r2SCAN+SOC gives Sn_Ti (site 3 of 3) in Ti5Hf2N7 in P-1 (1 in every 10 substituted) a density of states within about 0.4 eV of the Fermi energy of 0.375 states/eV per atom.

GGA-PBE predicts that NiPd5 in P-3m1 has a density of states within about 0.4 eV of the Fermi energy of 1.493 states/eV per atom, a spin polarization ratio near the Fermi energy of -37.73 % and a maximum local spin moment of 0.964 Bohr magnetons.

r²SCAN gives neutral Ni_Fe in NiCoFe in P3m1 (supercell of 27 atoms) a density of states within about 0.4 eV of the Fermi energy of 0.969 states/eV per atom, a spin polarization ratio near the Fermi energy of -72.88 %, a total spin magnetic moment of the cell of 46.42 Bohr magnetons and a maximum local spin moment of 2.922 Bohr magnetons.

GFN1-xTB (tight binding) gives As_Si (next to 2 C) in Si3C in P-4m2 (doped at 1 in 24, biaxially strained by +1.2% in the (001) plane) a density of states within about 0.4 eV of the Fermi energy of 0.130 states/eV per atom.